Calculated properties

Calculations on WTiO4 (space group I41md) with PBEsol yield a ΔH_f of -2.52 eV per atom.

Calculations on Au₄In (space group Imma, No. 74) with LDA (remark: doubtful: it includes the strain energy of another functional's geometry) yield a ΔH_f of -0.07 eV per atom.

With PET-OMat-S (machine-learned potential), we obtain for SrAu₂ZnSn (space group F222, No. 22) (F222 order) a ΔH_f of -0.52 eV per atom.

Calculations on La₄PS₇ (space group P4̄m2, No. 115) with HSE06 yield a ΔH_f of -1.86 eV per atom.